harmonic transition-state theory on RPBE//rev-vdW-DF2 gives the H-elimination step BH2OCH(CH2N(CH3)2)(CH3)(ad) → BHOCH(CH2N(CH3)2)(CH3)(ad) + H(ad) on Ni(111) (remark: a lower, chelated state may have been missed) a decadic logarithm of the forward rate coefficient in s⁻¹ at 200 °C of 13.0, a decadic logarithm of the forward rate coefficient in s⁻¹ at 300 °C of 13.1 and a decadic logarithm of the forward rate coefficient in s⁻¹ at 400 °C of 13.1.
DD-RSH-CAM predicts that B at the Cd position in CdTe has a d_min(B–Te), q = +1 of 2.34 Å and a magnitude of the B displacement from its lattice site for defect charge +1 of 0.03 Å.
r2SCAN gives dissolved Hf in Ni2Al3 (P-3m1) (rich limits set by the pure elements or spontaneous vacancies, ignoring other compounds) (remark: this method missed its lab check; may not be converged with the cell's size; this route is in doubt) an equilibrium activation energy for diffusion by the Ni vacancy mechanism, relative to its most stable site (Ni-rich limit) of 6.91 eV and an equilibrium activation energy for diffusion by the Ni vacancy mechanism, relative to its most stable site (Al-rich limit) of 2.65 eV.
PBEsol on r²SCAN geometries predicts that substitutional yttrium on an palladium site in a-Pd80Si20 (avg. over sites) (remark: not checked against measurements; a learned potential made the glass; only 1 site gave a value; sites were chosen for an easy hop of the host's atom) has an energy gained on bringing a Pd vacancy from far away to a neighbouring site of 0.69 eV.
HSE06 gives an O vacancy with added N near the interface of amorphous Al2O3 on β-Ga2O3(-201) (1.1 Å into the amorphous Al2O3 from interface 1) (remark: one site in one model; this method missed its lab check) a (+2/0) charge-state transition level above the valence-band edge of β-Ga2O3 of 1.96 eV and a (0/-1) charge-state transition level above the valence-band edge of β-Ga2O3 of 3.06 eV.
harmonic transition-state theory on rev-vdW-DF2 predicts that *WO(C2H5)Cl3 + *H → *WOCl3 + *C2H6 on W(110) (remark: this method missed its lab check on barriers; a lower path, on which other bonds change too, may exist; the barrier may be far too high, as the path may not begin at the reactant's lowest pose) has a log10 of the forward rate coefficient in s⁻¹ per surface site at 200 °C, for unit coverages of the reactants of -1.2, a log10 of the forward rate coefficient in s⁻¹ per surface site at 300 °C, for unit coverages of the reactants of 1.3, a log10 of the forward rate coefficient in s⁻¹ per surface site at 400 °C, for unit coverages of the reactants of 3.1 and a log10(k_rev/s⁻¹) at 300 °C, per site at unit coverages of -0.8.
HSE06 gives Be on In's site in bixbyite In2O3 (Ia-3) (charge 0, spin 1/2, on the In site with 6 O at a mean 2.19 Å, about C1 symmetry, nucleus: In with 6 O at 2.11 to 2.25 Å, 2.25 Å from the atom with the most spin) (remark: a lower, rearranged state exists; the isotropic part lacks core polarization) a ¹¹⁵In HFC tensor principal value closest to zero of -59.4 MHz, an intermediate-magnitude principal value of the ¹¹⁵In hyperfine tensor of -61.2 MHz and a largest-magnitude principal component of the indium-115 hyperfine interaction of -67.2 MHz.
ωB97M-V//ωB97X-D3(BJ) gives the formation of PtH(SiHCl2)(CH3)2(CO)2 from Pt(CH3)2(CO)2 and SiH2Cl2 by gas-phase oxidative addition (remark: this method missed its lab check on activation energies) an activation enthalpy at 298 K relative to the separated reactants on the singlet surface of 72.8 kJ mol⁻¹.
r²SCAN on HSE06 geometries gives a complex of interstitial N and Mn at the Ga position in GaN (charge 0, spin 5/2, about C1 symmetry, nucleus: Ga with 4 N at 1.91 to 1.98 Å, 3.36 Å from the atom with the most spin) (remark: a state with opposed spins is lower; not HSE06's ground state) a nuclear quadrupole coupling constant (NQCC) of gallium-69 of 38.8 MHz and a Voronoi spin population of the atom of 0.034 electrons.
PBEsol on r²SCAN geometries predicts that interstitial Sn in amorphous HfO2 (charge +4, Fermi level at the gap centre, ⟨lowest-energy site⟩ averaged over the simulation cells) (remark: not checked against measurements; a learned potential made the glass) has an E_sol (ref. bulk Sn) of 1.99 eV and an insertion energy relative to an isolated Sn atom of -1.58 eV.
HSE06-D3(BJ)//r²SCAN+rVV10 with a ωB97M-V cluster correction predicts that the etch step (*O)3Si(NH2) + HF(g) → (*O)2SiF(NH2) + *OH (HF breaking the Si-O back bond) on (101) α-cristobalite SiO2 bearing 4.9 NH2 groups per nm² (simulation cell of 1.63 nm²) (remark: not checked against measurements; the surface is metastable, as it has a lower form) has an E_ads of the reactant (negative if bound) of -0.66 eV and an energy of the product state with respect to the non-interacting reactants of 0.25 eV.
HSE06 gives an O3≡Si• dangling bond near the SiO2/Si0.5Ge0.5(001) interface, with the Si0.5Ge0.5 pseudomorphically strained to Si (3.6 Å into the amorphous SiO2 from interface 2, total charge 0, reaction: Si-Cl + H2O → Si-OH + HCl) (remark: one path at one site in one model; not checked against measurements) a ΔETS relative to a lone neutral passivated DB and H2O gas of 1.21 eV and an energy of the final configuration relative to an isolated uncharged passivated centre and one H2O molecule in vacuum of -0.13 eV.